With DFT-HSE06, we obtain for Nb₂TaZrGe₂ [P4mm] a density of states within about 0.4 eV of the Fermi level of 0.300 states/eV per atom. Calculations on Ti3SnN2 [P63/mmc] with r²SCAN+SOC yield a density of states within about 0.4 eV of the Fermi level of 0.534 states/eV per atom. With DFT-PBEsol, we obtain for VMoC [I4̄2d] (using the TiVC cell parameters) a density of states within about 0.4 eV of the Fermi level of 0.727 states/eV per atom. With DFT (LDA), we obtain for NbTa₃Sb₄O₄ [P1] a density of states within about 0.4 eV of the Fermi level of 0.420 states/eV per atom. Calculations on Al₂AgCuCo₄ [Cmmm] with WC yield a density of states within about 0.4 eV of the Fermi level of 1.279 states/eV per atom, a spin polarisation near the Fermi level of -70.65 % and a largest spin moment on one atom of 1.136 μB. Calculations on WGe₅C₆ [C222] (under 12 GPa) with DFT-PBEsol yield a density of states within about 0.4 eV of the Fermi level of 0.325 states/eV per atom. With DFT-PBEsol, we obtain for AlIn₅N₃P₃ [P3m1] (applied [0001]–[11̄00] shear of +3.6%) a density of states within about 0.4 eV of the Fermi level of 0.068 states/eV per atom, an energy relative to the unstrained cell of 2.295 meV/atom and a shear stress of 1.063 GPa. With DFT-r2SCAN, we obtain for Al₆Ga₃ZrHf₂ [Fmmm] (under 2 GPa) a density of states within about 0.4 eV of the Fermi level of 0.285 states/eV per atom. Calculations on Zn₄YLa₃Ca₄ [Cm] with DFT (LDA) yield a density of states within about 0.4 eV of the Fermi level of 1.027 states/eV per atom. With LAK, we obtain for La3AlC [Pm-3m] a density of states within about 0.4 eV of the Fermi level of 0.593 states/eV per atom. Calculations on TaGe₂ [I4/mcm] with TPSS yield a density of states within about 0.4 eV of the Fermi level of 0.581 states/eV per atom. Calculations on Cu2SnSb [P-6m2] with optB86b-vdW yield a density of states within about 0.4 eV of the Fermi level of 0.382 states/eV per atom. Calculations on AuAg₂Pt₃Ca₃Sr₃ [C2] with rVV10 yield a density of states within about 0.4 eV of the Fermi level of 0.412 states/eV per atom. Calculations on Ni₃CoTe₈ [R3̄] with DFT-r2SCAN yield a density of states within about 0.4 eV of the Fermi level of 0.597 states/eV per atom and an energy of mixing from NiTe2 and CoTe2 in the Pa-3 structure of -2.310 meV/atom. Calculations on Ga₂AlLa₃Ba₃Si₃ [C2] with r²SCAN+SOC yield a density of states within about 0.4 eV of the Fermi level of 0.595 states/eV per atom. Calculations on CdRh₅ [P4/mmm] with DFT-r2SCAN yield a density of states within about 0.4 eV of the Fermi level of 1.217 states/eV per atom and a highest zone-centre vibration of the computed cell of 226.8 cm⁻¹.